Simulation summary

Ga4Pt3MnCa2 in P-4m2, tetragonal / r²SCAN / 4p orbital population per Ga atom (occupied states) 2.4 / occupied Ga 4p band centre relative to EF -3.20 eV
CdAg2SiSe4 in I-42m, tetragonal / r2SCAN+rVV10 / 4d orbital population per Ag atom (occupied states) 9.9 / mean energy of the filled silver 4d states measured from the valence band edge -3.35 eV / 4d orbital population per Cd atom (occupied states) 10 / mean energy of the filled cadmium 4d states measured from the valence band edge -8.63 eV / 3p orbital population per Si atom (occupied states) 2.2 / 4p orbital population per Se atom (occupied states) 4.8
Ta2AgO6 in P4/mmm, tetragonal / r²SCAN / 4d orbital population per Ag atom (occupied states) 9.8 / occupied Ag 4d band centre relative to EF -1.65 eV / 5d orbital population per Ta atom (occupied states) 2.3 / occupied Ta 5d band centre relative to EF -4.09 eV / 2p orbital population per O atom (occupied states) 4.9 / occupied O 2p band centre relative to EF -2.66 eV
Al3Bi5Br12 in R-3c, rhombohedral / r2SCAN+rVV10 / 6s orbital population per Bi atom (occupied states) 1.9 / mean energy of the filled bismuth 6s states measured from the valence band edge -9.58 eV / 6p orbital population per Bi atom (occupied states) 2.7 / mean energy of the filled bismuth 6p states measured from the valence band edge -1.44 eV / 3p orbital population per Al atom (occupied states) 1.6 / 4p orbital population per Br atom (occupied states) 5.4
InRh2La2 in P4/mbm, tetragonal / r²SCAN / 5d orbital population per La atom (occupied states) 2.1 / occupied La 5d band centre relative to EF -2.28 eV / 4f orbital population per La atom (occupied states) 0.2 / occupied La 4f band centre relative to EF -1.62 eV / 4d orbital population per Rh atom (occupied states) 8.4 / occupied Rh 4d band centre relative to EF -2.08 eV
C16H11F3O in P-1 / r2SCAN+rVV10 / 2p orbital population per C atom (occupied states) 2.7 / mean energy of the filled carbon 2p states measured from the valence band edge -4.60 eV / 1s orbital population per H atom (occupied states) 0.7 / mean energy of the filled hydrogen 1s states measured from the valence band edge -5.44 eV / 2p orbital population per O atom (occupied states) 4.6 / mean energy of the filled oxygen 2p states measured from the valence band edge -2.70 eV
C12H10Cl2CuN2O5 in P-1, triclinic / r2SCAN+rVV10 / 2p orbital population per C atom (occupied states) 2.4 / mean energy of the filled carbon 2p states measured from the valence band edge -5.52 eV / 2p orbital population per O atom (occupied states) 4.6 / mean energy of the filled oxygen 2p states measured from the valence band edge -4.57 eV / 3p orbital population per Cl atom (occupied states) 5.6 / mean energy of the filled chlorine 3p states measured from the valence band edge -1.81 eV
Ga3PtNi12 in P4/mmm, tetragonal / r²SCAN / 3d orbital population per Ni atom (occupied states) 8.8 / occupied Ni 3d band centre relative to EF -2.07 eV / 5d orbital population per Pt atom (occupied states) 9.0 / occupied Pt 5d band centre relative to EF -4.19 eV / 4s orbital population per Ga atom (occupied states) 1.3 / occupied Ga 4s band centre relative to EF -7.60 eV
IrTeSe in P3m1, trigonal / r2SCAN+rVV10 / 4p orbital population per Se atom (occupied states) 4.3 / occupied Se 4p band centre relative to EF -3.60 eV
NaH2AsO4·H2O in P2_1/m, monoclinic / r2SCAN+rVV10 / 1s orbital population per H atom (occupied states) 0.4 / mean energy of the filled hydrogen 1s states measured from the valence band edge -5.92 eV / 4s orbital population per As atom (occupied states) 0.6 / mean energy of the filled arsenic 4s states measured from the valence band edge -8.37 eV / 4p orbital population per As atom (occupied states) 1.3 / mean energy of the filled arsenic 4p states measured from the valence band edge -4.34 eV
Mo2Ti in I4/mmm, tetragonal / r²SCAN / 3d orbital population per Ti atom (occupied states) 2.8 / occupied Ti 3d band centre relative to EF -1.53 eV / 4d orbital population per Mo atom (occupied states) 5.3 / occupied Mo 4d band centre relative to EF -2.09 eV
EuLiBS3 in Pnma, orthorhombic / r²SCAN / 5d orbital population per Eu atom (occupied states) 1.4 / 4f orbital population per Eu atom (occupied states) 6.9 / mean energy of the filled europium 4f states measured from the valence band edge -0.11 eV / 2p orbital population per B atom (occupied states) 2.3 / 3p orbital population per S atom (occupied states) 4.6 / mean energy of the filled sulfur 3p states measured from the valence band edge -4.15 eV
rubidium chromate in Pnma, orthorhombic / r²SCAN / 4p orbital population per Rb atom (occupied states) 6.0 / mean energy of the filled rubidium 4p states measured from the valence band edge -8.36 eV / 3d orbital population per Cr atom (occupied states) 3.9 / mean energy of the filled chromium 3d states measured from the valence band edge -3.18 eV / 2p orbital population per O atom (occupied states) 4.8 / mean energy of the filled oxygen 2p states measured from the valence band edge -1.58 eV
WBa3N4 in Pnma, orthorhombic / r²SCAN / 5p orbital population per Ba atom (occupied states) 5.9 / mean energy of the filled barium 5p states measured from the valence band edge -12.19 eV / 5d orbital population per W atom (occupied states) 3.9 / mean energy of the filled tungsten 5d states measured from the valence band edge -3.02 eV / 2p orbital population per N atom (occupied states) 4.4 / mean energy of the filled nitrogen 2p states measured from the valence band edge -1.67 eV
TaDy3O7 in C222_1, orthorhombic / r²SCAN / 5d orbital population per Dy atom (occupied states) 1.2 / mean energy of the filled dysprosium 5d states measured from the valence band edge -2.55 eV / 5d orbital population per Ta atom (occupied states) 2.3 / mean energy of the filled tantalum 5d states measured from the valence band edge -4.08 eV / 2p orbital population per O atom (occupied states) 4.9 / mean energy of the filled oxygen 2p states measured from the valence band edge -2.16 eV
GaRu5Ti6 in Immm, orthorhombic / r²SCAN / 4p orbital population per Ga atom (occupied states) 2.7 / occupied Ga 4p band centre relative to EF -3.38 eV